Calculated properties

Task: estimate the DFT (PBEsol) result for Sr2Sb2O2S3 (C2/m) (-2.4% biaxial strain in the (001) plane) (remark: doubtful).
Answer: mean electronic relative permittivity 9.237 and long-wavelength refractive index (mean over directions) 3.039

Task: estimate the DFT (PBEsol) result for SrHfNbVO8 (Cm).
Answer: mean electronic relative permittivity 3.748 and long-wavelength refractive index (mean over directions) 1.936

Q: What does r2SCAN+D3(BJ)-ATM give for Cs1 H2 Na1 Pd1 (No. 107) (remark: doubtful)?
A: The mean electronic relative permittivity is 6.787 and the long-wavelength refractive index (mean over directions) is 2.605.

Q: What does AK13 give for strontium scandate (No. 63)?
A: The mean electronic relative permittivity is 4.172 and the long-wavelength refractive index (mean over directions) is 2.042.